Computed values

[rev-vdW-DF2] reaction CH3CHCH2(a) → CH2CHCH2(a) + H(a) on δ-Ni2Si(100), Ni termination, b < a < c axis convention (remark: this method missed its lab check): forward activation barrier from the adsorbed reactant = 0.67 eV, ETS − E(gas-phase reactant) = -0.71 eV
[scalar-relativistic LDA] isolated neutral H–Ta diatomic system, lowest-energy state found, with respect to the isolated atoms (remark: not checked against measurements): pair potential V(r) at r = 0.07 Å = 7999.2 eV, pair potential V(r) at r = 0.1 Å = 4560.5 eV, pair potential V(r) at r = 0.125 Å = 3128.1 eV, pair potential V(r) at r = 0.15 Å = 2247.3 eV, pair potential V(r) at r = 0.2 Å = 1254.5 eV, pair potential V(r) at r = 0.25 Å = 759.0 eV
[DFT (PBEsol)] Sb4 cluster on H-terminated Si(111) (one H per top Si atom), most stable structure located, not reacted with the substrate (remark: the same calculation in r2SCAN+rVV10 missed its lab check; rests on an intact structure that is metastable against reacting with the surface; a cluster changed between flat and heaped in this method; the flat form isn't level): Eb/n relative to isolated adatoms (positive = attractive) = 2.53 eV, ΔE for detaching one adatom to infinite separation on the surface = 4.14 eV, binding energy relative to separate adsorbed clusters of 2 and 2 atoms (positive if bound) = 3.41 eV
[r²SCAN+rVV10] trisilylamine adsorbed on a free sheet of graphene, molecular adsorption, coverage 0.77 nm⁻²: distortion energy of the surface on adsorption = 0.00 eV, E(adsorbate in adsorbed geometry) − E(relaxed free adsorbate) = 0.05 eV, interaction energy of the strained adsorbate and surface in the distortion/interaction analysis = -0.55 eV, E_ads,nl (nonlocal dispersion part of the adsorption energy) = -0.34 eV
[harmonic transition-state theory on r²SCAN+rVV10//rev-vdW-DF2] decomposition of surface-bound RuH(PF3)4 to surface-bound RuH(PF3)3 and PF3 on aluminum-terminated RuAl(100) (remark: the same calculation in rev-vdW-DF2 missed its lab check on barriers; an adsorbate has partly split): log10 kb (s⁻¹ per site, unit coverages) at 300 °C = -13.7
[r²SCAN+rVV10] Ir(111) with 3.9 Br per nm² on its terrace, etch step *IrBr2 + *Br → IrBr3(g) (the Ir is an adatom, and takes Br from the terrace), 1.02 nm² cell (remark: the saddle may be that of another motion): qTS(Br) of the reacting atom (Bader) = -0.32 e
[r²SCAN+rVV10//rev-vdW-DF2] Ti(CH3C(CH2)CH3)(CH3)Cl2(ad) → Ti(CH3)Cl2(ad) + CH3C(CH2)CH3(ad) (γ-TiAl(110) slab, Al termination) (remark: the same calculation in rev-vdW-DF2 missed its lab check; no saddle, as the path falls straight to the products; the slab's lower magnetic state isn't used): barrier along the proposed path, relative to the adsorbed reactant = 0.21 eV
[CCSD(T)//PBE0-D3(BJ)] gas-phase reaction SiH(NMe2)3 + NH3 → SiH(NH2)(NMe2)2 + HNMe2 (remark: not checked against measurements; the barrier from the reactants' complex may be much higher): ΔH‡ (298 K), one step, relative to separated reactants = 109.7 kJ/mol
[transition-state theory with Eckart tunneling on PBE0-D3(BJ)//ωB97X-D3(BJ) (ωB97X-V for some structures)] gas-phase reaction MoOF4 + cyclo[NHSiH2NHSiH2] → MoO(cyclo[NSiH2NHSiH2])F3 + HF, second reactant: a molecular model of a silazane ring of two Si; surface modeled: silicon nitride (remark: not checked against measurements; a structure keeps a stray imaginary mode): log₁₀ of the rate coefficient in cm³ molecule⁻¹ s⁻¹ at 100 °C in the high-pressure limit = -16.8, log₁₀ of the rate coefficient in cm³ molecule⁻¹ s⁻¹ at 200 °C in the high-pressure limit = -16.4, log₁₀ of the rate coefficient in cm³ molecule⁻¹ s⁻¹ at 300 °C in the high-pressure limit = -16.1, log₁₀ of the rate coefficient in cm³ molecule⁻¹ s⁻¹ at 400 °C in the high-pressure limit = -15.9
[HSE06 on r²SCAN geometries] amorphous In-Ga-Zn oxide (In:Ga:Zn = 3:1:2), O atom (bonded to 2 In and 1 Zn; 3.65 Å from the defect) at interstitial H (charge +1; as a hydroxyl; nearest metals In at 2.6 Å, In at 2.6 Å, In at 2.7 Å, In at 3.1 Å and In at 3.3 Å) (remark: such values missed their lab check; a learned potential made the glass): ¹⁷O C_Q = 4.94 MHz
[DFT-LDA] antipolar orthorhombic (Pbca) HfO2 with Al on 6.25% of the cation sites and compensating vacancies on 1.56% of the O sites, with the dopants filling adjacent cation planes in turn, normal to the polar phase's c axis, stress-free, Hf30Al2O63 cell (remark: not checked against measurements): calculated energy band gap (counting any defect levels) = 4.18 eV
[rev-vdW-DF2//r²SCAN+rVV10] pristine Ru(0001), inhibitor layer of CF3COOH (bound by CF3COOH → C2O2F3* + ½ H2), 1.57 nm² of surface per supercell (remark: r2SCAN+rVV10 missed its lab check on layers' densities and losses): reaction energy per additional molecule on increasing the coverage from 4.4 to 5.1 nm⁻² = -1.18 eV, reaction energy per additional molecule on increasing the coverage from 5.1 to 5.7 nm⁻² = -0.95 eV, reaction energy per additional molecule on increasing the coverage from 5.7 to 6.3 nm⁻² = -0.24 eV, reaction energy per additional molecule on increasing the coverage from 6.3 to 7 nm⁻² = 1.45 eV